We ran PBE0-D3(BJ)//ωB97X-D3(BJ) on gaseous ZnMe(SiH3) (name: methyl(silyl)zinc) (remark: not checked against measurements; the ion is at best metastable) and found that its adiabatic electron affinity E$_{ea}$ is 0.00 eV and its first VDE of the corresponding monoanion is 0.60 eV.
We ran ωB97M-V//ωB97X-D3(BJ) on gaseous SiH2(NHMe2) (name: (dimethylamine)dihydridosilicon) (remark: not checked against measurements; the ion is at best metastable; a dipole-bound anion wouldn't show in this basis) and found that its electron affinity (adiabatic, anion in loosely held pieces) is -0.09 eV.
When gaseous B(CH2SiMe3)Cl2 (name: dichloro(trimethylsilylmethyl)borane) is calculated with ωB97M-V//ωB97X-D3(BJ) (remark: not checked against measurements; the ion is at best metastable), the adiabatic electron affinity E$_{ea}$ is -0.08 eV and the first VDE of the corresponding monoanion is 1.03 eV.
When gaseous CHCHCN is calculated with ωB97M-V//ωB97X-D3(BJ) (remark: not checked against measurements), the adiabatic electron affinity E$_{ea}$ is 1.95 eV.
When gaseous TaF3(OtBu) (name: (tert-butoxo)trifluorotantalum) is calculated with ωB97M-V//ωB97X-D3(BJ) (remark: not checked against measurements), the adiabatic electron affinity E$_{ea}$ is 1.48 eV.
When gaseous AlHCl2 (name: dichlorohydridoaluminium) is calculated with r2SCAN-D4//ωB97X-D3(BJ) (remark: not checked against measurements), the adiabatic electron affinity E$_{ea}$ is 1.08 eV and the first VDE of the corresponding monoanion is 2.13 eV.
When gaseous SiH(OtBu) (name: (tert-butoxo)hydridosilicon) is calculated with ωB97M-V//ωB97X-D3(BJ) (remark: not checked against measurements), the adiabatic electron affinity E$_{ea}$ is 0.25 eV.
We ran PBE0-D3(BJ)//ωB97X-D3(BJ) on gaseous CF2=CFCH=CH2 (name: 1,1,2-trifluoro-1,3-butadiene) (remark: this method's mean absolute error is over its lab check's limit) and found that its adiabatic electron affinity E$_{ea}$ is 0.11 eV.
When gaseous Ni(CO)(CNMe) (name: carbonyl(methyl isocyanide)nickel) is calculated with r2SCAN-D4//ωB97X-D3(BJ) (remark: not checked against measurements), the adiabatic electron affinity E$_{ea}$ is 0.66 eV and the first VDE of the corresponding monoanion is 1.14 eV.
We ran B2GP-PLYP-D3(BJ)//ωB97X-D3(BJ) on gaseous SiMe2(iPr) (name: isopropyldimethylsilicon) and found that its adiabatic electron affinity E$_{ea}$ is 0.90 eV.
We ran r2SCAN-D4//ωB97X-D3(BJ) on gaseous MoO(Me-amd)2 (name: bis(N,N'-dimethylacetamidinato)oxomolybdenum) (remark: not checked against measurements; the ion is at best metastable; a dipole-bound anion wouldn't show in this basis) and found that its adiabatic electron affinity E$_{ea}$ is -0.33 eV.
When gaseous B(vinyl)Cl (name: chloro(vinyl)boron) is calculated with ωB97M-V//ωB97X-D3(BJ) (remark: not checked against measurements; a ground state's spin is unsure), the adiabatic electron affinity E$_{ea}$ is 0.81 eV.
When gaseous AlMe3 (name: trimethylaluminium (TMA)) is calculated with CCSD(T)//ωB97X-D3(BJ) (remark: not checked against measurements; the ion is at best metastable), the adiabatic electron affinity E$_{ea}$ is -0.03 eV and the first VDE of the corresponding monoanion is 0.64 eV.
We ran r2SCAN-D4//ωB97X-D3(BJ) on gaseous AlMe2(OSiMe3) (name: dimethyl(trimethylsiloxo)aluminium) (remark: not checked against measurements; the ion is at best metastable) and found that its adiabatic electron affinity E$_{ea}$ is 0.16 eV and its first VDE of the corresponding monoanion is 1.02 eV.
We ran PBE0-D3(BJ)//ωB97X-D3(BJ) on gaseous SnMe3(OCH2CF3) (name: trimethyl(2,2,2-trifluoroethoxo)tin) (remark: not checked against measurements; the ion is at best metastable; a dipole-bound anion wouldn't show in this basis) and found that its adiabatic electron affinity E$_{ea}$ is 0.04 eV.
We ran ωB97M-V//ωB97X-D3(BJ) on gaseous CO2 (name: carbon dioxide) (remark: not checked against measurements; the ion is at best metastable) and found that its adiabatic electron affinity E$_{ea}$ is -0.52 eV and its first VDE of the corresponding monoanion is 1.12 eV.